We ran harmonic transition-state theory on RPBE//rev-vdW-DF2 on the reaction CCOH* → CCO* + H* on Ru(10-15) and found that its log₁₀ of the forward rate constant k<sub>f</sub> (s⁻¹) at 200 °C is 1.3, its log₁₀ of the forward rate constant k<sub>f</sub> (s⁻¹) at 300 °C is 3.3, its log₁₀ of the forward rate constant k<sub>f</sub> (s⁻¹) at 400 °C is 4.7 and its log10 k<sub>b</sub> (s⁻¹ per site, unit coverages) at 300 °C is -0.1.